DFT results

Calculations on NiTeSe in Pmn2₁ with r2SCAN+D4 yield a largest atomic magnetic moment of 0.98 Bohr magnetons, a saturation magnetisation μ_0M_s of 0.00 T, an absolute DOS spin polarization at EF of 0.00 % and an energy advantage of parallel spin alignment over the best alternative arrangement of -51 meV per magnetic atom.
With DFT (r2SCAN), we obtain for Cu₄ZnS₃ in I4̄m2 a calculated band gap of 0.09 eV.
Calculations on Cs₂Nb₅O₈ in P4/mmm with DFT (r2SCAN) yield an elastic shear modulus of 65 GPa and a modulus of elasticity of 158 GPa.
With DFT (r2SCAN), we obtain for PaNi in Cmcm a mean atomic volume of 18.3 A^3/atom.
Calculations on the (211) surface of Hf2In4Sn in P4/mbm with DFT (PBEsol) yield a specific surface energy of 1.20 J/m^2.
Calculations on ordered Li₂Te₀.₅Se₀.₂₅S₀.₂₅ in I4/mmm with DFT (r2SCAN) yield a D_calc of 2.96 g/cm3, an E_compound − E_competing phases of 32 meV atom⁻¹ and a cohesion energy of 3.19 eV atom⁻¹.
With DFT (r2SCAN), we obtain for Sr2Si3O8 in P21/c a D_calc of 3.43 g/cm3, an E_compound − E_competing phases of 40 meV atom⁻¹ and a cohesion energy of 6.27 eV atom⁻¹.
With hybrid DFT (HSE06), we obtain for GdAgHg₄Cd₆Te₆Se₆ in P1 a calculated band gap of 0.75 eV.
With hybrid DFT (HSE06), we obtain for SrLa₂O₄ in Fd3̄m a formation energy per atom of -3.25 eV atom⁻¹.
Calculations on cubic MoF6 in Im-3m with optB86b-vdW yield a formation energy per atom of -2.57 eV atom⁻¹.
With hybrid DFT (HSE06), we obtain for Ga12SbAs4P7 in Cm a calculated minimum direct band gap of 1.31 eV and a calculated SOC-corrected band gap of 1.28 eV.
With DFT (r2SCAN), we obtain for the (100) face of LaAsO₄ in I4₁/amd a specific surface energy of 0.59 J/m^2.
Calculations on the (131) face of TaNiB in Cmcm (NSP calculation) with DFT (r2SCAN) yield a specific surface energy of 3.05 J/m^2.
With DFT (r2SCAN), we obtain for ZrSiO in P4/nmm a bulk modulus B0 of 184 GPa.
Calculations on LaRuOsSi2 in Cmme with DFT (r2SCAN) yield an elastic shear modulus of 84 GPa and a modulus of elasticity of 207 GPa.
With RPBE, we obtain for the (001) face of stannite-type Cu₂HgSnSe₄ a hydrogen adsorption energy calculated with the RPBE functional of 0.77 eV, an E_ads of CO (RPBE) of -0.36 eV and a ΔE_H* − ΔE_CO* from RPBE of 1.14 eV.
With r2SCAN+rVV10, we obtain for LaYbAsTe in P4/mmm an elastic shear modulus of 38 GPa and a modulus of elasticity of 94 GPa.
Calculations on the (001) face of Ta₂NbHg in P4/nmm with RPBE yield a hydrogen adsorption energy calculated with the RPBE functional of 0.25 eV, an E_ads of OH (RPBE) of 0.62 eV and a ΔE_H* − ΔE_OH* from RPBE of -0.37 eV.
Calculations on a neutral N vacancy in Ba2CdN2 in I4/mmm (N-rich) with DFT (r2SCAN) yield an energy of formation of 0.28 eV.
With DFT (r2SCAN), we obtain for K₁₅CuSi₁₆O₁₆N₁₆ in P1 a bulk modulus B0 of 100 GPa.
With DFT (r2SCAN), we obtain for Cu₃PS₄ in I4̄2m a bulk modulus B0 of 89 GPa.
With DFT (PBEsol), we obtain for MgZr₈Al₂Pb₄N₄ in Pm a mean atomic volume of 18.9 A^3/atom.
With r2SCAN+U, we obtain for Na₄Ni₅Nb₂O₁₂ in P2 an elastic shear modulus of 68 GPa and a modulus of elasticity of 171 GPa.
Calculations on the hydrogen interstitial (Hᵢ) in ordered Cd₀.₅Zn₀.₅Te in R3m with the study of a defect in DD-RSH-CAM (with r2SCAN's lattice and size correction) yield a donor level below the CBM (DD-RSH-CAM) of 0.81 eV, an EA − E_VBM of the defect (DD-RSH-CAM) of 1.25 eV, a DD-RSH-CAM energy separation between the deepest defect level and the nearer of the VBM and CBM of 0.81 eV and a ΔE_form(H_i, q = +1, EF = E_VBM) from DD-RSH-CAM with a H₂(g) reservoir of 0.99 eV.